Computed values

With revPBE, we obtain for the (11-20) CoRhAl surface (No. 156) (6.7 Å thick film) a near-Fermi-level density of states (DOS, window half-width ≈ 0.2 eV) of 1.046 states/eV per atom, a spin polarization near E_F of -46.00 % and a maximum local spin moment of 1.559 μ_B.